{"formula": "tetragonal Np2Pt2In", "sg": "P4/mbm, No. 127", "xc": "r2SCAN", "net magnetic moment μ [Bohr magnetons per atom]": 0.00}